DFT results

Interstitial H in Y2Ni2Sn (Immm) was studied in DFT (r2SCAN), where its binding energy of a single interstitial H atom equals 0.54 eV, its ΔV on adding one H atom equals 3.1 Å³ and its net spin moment change of the simulation cell after inserting one hydrogen atom equals 0.00 μB.
The hydrogen interstitial in orthorhombic BaAcAl<sub>6</sub> (Pmm2) was studied in DFT (r2SCAN), where its binding energy of a single interstitial H atom equals 0.59 eV, its ΔV on adding one H atom equals -1.3 Å³ and its net spin moment change of the simulation cell after inserting one hydrogen atom equals 0.00 μB.